First-principles data

According to DFT-r2SCAN, SrPt2Zn3 [P6/mmm, No. 191] has a principal EFG component Vzz at the Pt site of 17.7 ×10²¹ V/m² and a η of the EFG at Pt of 0.17.

At the DFT-r2SCAN level, a neutral Al monovacancy in Co2TaAl [Fm-3m, No. 225] (aluminum chemical potential at its upper limit) shows a formation energy without structural relaxation of 4.53 eV.